Calculated properties

| Crystal | Symmetry | System | Method | Remark | Result |
|---|---|---|---|---|---|
| α-Al2O3 | R-3c | Si on Al's site next to Zr on Al's site, charge +1, spin 1/2, about C1 symmetry, nucleus: Al with 6 O at 1.84 to 1.98 Å, 3.57 Å from the atom with the most spin | HSE06 | this charge is never the stable one; the sign means little, as η is near 1 | ²⁷Al quadrupolar coupling constant -2.61 MHz; asymmetry of the EFG tensor 0.92 |
| AlN | - | nearest-neighbor B_Al–Sc_Al pair, charge -1, spin 1/2, about C1 symmetry, nucleus: Al with 4 N at 1.90 to 1.94 Å, 2.84 Å from the atom with the most spin | DD-PBE0 on HSE06 geometries | - | ²⁷Al quadrupolar coupling constant -2.03 MHz; spin density integrated over the atom's Voronoi cell 0.122 electrons |